Crystal & Space group & Case & Theory & Result \\
\hline
orthorhombic SiSe$_2$ & - & Ru substituting for Si, substituted fraction x = 1/12 & rVV10 & total spin moment m$_s$ of the cell 2 μB; maximum atom-resolved spin moment 1.057 μB \\
Ti$_2$Pd$_2$In(100) slab & P4/mbm, #127 & 7.4 Å slab & DFT-HSE06 & computed electronic band gap 0.00 eV \\